With r²SCAN, we obtain for zirconium selenide (ZrSe) in Pnma an incompressibility of 112 GPa.

Calculations on intermetallic Ti5Ru4Rh in P4/mmm with r²SCAN yield an electric field gradient (EFG) V_zz at rhodium nuclei of -3.74 ×10²¹ V/m² and an asymmetry parameter of the electric field gradient at Rh of 0.00.

With r²SCAN, we obtain for Mo2Ru5SiB2 in P4/mbm a shortest Ru–B bond length of 2.16 Å, a shortest Ru–Si bond length of 2.48 Å and a shortest Mo–B bond length of 2.55 Å.

With r²SCAN, we obtain for LaRu2Ge2B in P4/mmm a shortest Ru–B bond length of 2.09 Å, a shortest Ge–Ge bond length of 2.56 Å and a shortest La–B bond length of 2.81 Å.